Simulation summary

At the GGA-PBEsol level, ordered Hf<sub>0.5</sub>Ti<sub>0.5</sub>O<sub>2</sub> (space group C2) shows a unit-cell edge length a of 5.499 Å, a unit-cell parameter b of 5.506 Å, a unit-cell edge length c of 5.679 Å, a mass density of 6.376 g/cm^3, an average distance from each atom to its closest neighbor of 1.938 Å and a lattice parameter β (conventional cell) of 118.4 °. Experimentally, Hf0.5Ti0.5O2 (Pbcn) has a density of 7.21 g/cm³.